## Hf8C5 (space group R-3m, rhombohedral)
SevenNet-l3i5 (machine-learned potential) results
volume: 16 Å3/atom

## Si3P4 (space group P63/m, hexagonal)
optB86b-vdW results
remark: doubtful: it includes the strain energy of another functional's geometry
heat of formation: 0.1 eV/atom

## CoAu3 (space group Pm-3m, cubic)
SevenNet-0 (machine-learned potential) results
remark: not the ground state
heat of formation: 0.2 eV/atom

## Zr3Ta2C5 (space group R-3m, rhombohedral)
DFT-PBE results
B0: 262 GPa

## wurtzite ZnSe (space group P63mc, hexagonal), under +2% of biaxial strain in the (0001) plane
DFT-PBE results
computed largest Eg near the Fermi energy: 1.063 eV
computed highest occupied to lowest unoccupied eigenvalue gap: 1.063 eV
experiment: unstrained ZnSe (wurtzite, P63mc): band gap = 2.8 eV (0 K, direct)

## Li2NbBiO6(11-20) surface (space group R-3, rhombohedral), 10.5 Å film
DFT (LDA) results
valence band maximum below the vacuum level: 7.3 eV

## Mg4SnSiO8 (space group F-43m)
DFT-PBEsol results
volume: 10 Å3/atom

## Y2O3(0001) surface (space group R-3c, rhombohedral), 15.2 Å film
DFT-r2SCAN results
valence band maximum below the vacuum level: 3.6 eV